Calculated properties

ScAlO₃ (R3c)
functional: GW (G0W0@PBE)
calculated smallest direct gap: 7.513 eV

Cu3Au-type Pt₃In
functional: DFT-PBEsol
density of states within about 0.2 eV of the Fermi level: 0.741 states/eV per atom
mean Fermi velocity: 3.976 10⁵ m/s